Simulation summary

orthorhombic CaHfO3 in Pnma | r²SCAN | magnetic moment per atom 0.00 μB per atom
Ba2Pd3PtTl2In2 in Pm, (100) surface | RPBE (remark: on the PdIn side of (100), C next to Pt, O to Ba and Tl) | dissociative chemisorption energy of CO2 with fragments on neighbouring sites at the RPBE level -0.86 eV
Sn3Cd4PbLi8Te16 in Pm, monoclinic, interstitial Ag (Ag_i) | r2SCAN+rVV10 (remark: with one Li atom pushed out of its site) | volume occupied by a single inserted Ag atom 14.4 Å³
PdRb2Cs2Te2Cl2 in Pbam, orthorhombic | rev-vdW-DF2 | magnetic moment per atom 0.00 μB per atom
Mn8Ca6Na2H3Si15BO45 in P1, triclinic | r2SCAN+U | incompressibility 93 GPa
Ba2TiO3(TeO3) in R3 | HSE | calculated lowest direct bandgap 3.94 eV
Be4ZnSe5 in C2, monoclinic | r2SCAN+rVV10 | calculated lowest direct bandgap 3.07 eV
Pt3Co2Mn in Cmmm, orthorhombic, (1 3 1) surface plane, slab: large | r²SCAN | O adsorption energy (r2SCAN) -0.02 eV